{"formula": "FeCo6P4", "sg": "P-6m2", "case": "Pt substituting for Co (4-fold site), 1 in 18", "xc": "r2SCAN", "remark": "not the ground state; doubtful: the cells may be in different spin or electronic states, so their differences needn't come from the stated change", "ΔE_sub [eV]": 0.60}